According to r2SCAN+SOC, the (100) facet of In$_2$AgPSe$_2$ [I$\bar{4}$m2, No. 119] (6.3 Å film) (remark: doubtful: it includes the strain energy of another functional's geometry) has a surface energy of 0.6 J/m². According to OFR2, the (0001) facet of Pd$_6$La$_2$P [R$\bar{3}$m, No. 166] (17.0 Å film) has a density of states within about 0.2 eV of the Fermi level of 0.496 states/eV per atom. According to DFT-PBEsol, CdGaAsS [R3m] has a hole mass (harmonic mean over directions) of 0.095 m_e, a shear modulus (Hill average) of 29.49 GPa, a Young's modulus (Hill average) of 76.83 GPa, an elastic constant C11 of 108.7 GPa and an elastic constant C12 of 42.39 GPa. At the r2SCAN+rVV10 level, Zn$_6$Ti [R$\bar{3}$m, No. 166] shows a density of states within about 0.2 eV of the Fermi level of 0.433 states/eV per atom. According to optB88-vdW, the (010) surface of AgGa4Al3 [C2/m] (5.8 Å film) (remark: doubtful: it includes the strain energy of another functional's geometry) has a surface energy of 0.7 J/m². According to DFT (LDA), the (110) facet of CaSnO$_3$ (calcium stannate) [Cmcm, No. 63] (9.0 Å film) has an electron affinity of 4.5 eV. According to r2SCAN+D3(BJ), the (11$\bar{2}$0) facet of WN$_2$ (tungsten dinitride) [P6$_4$22, No. 181] (6.8 Å film) has a surface energy of 2.8 J/m². According to r2SCAN+rVV10+SOC, a tin substitutional on antimony (next to 3 Pt) in CuPtBa$_2$Sb$_2$ [P$\bar{6}$m2, No. 187] (1 in 8) has a density of states within about 0.4 eV of the Fermi level of 0.385 states/eV per atom.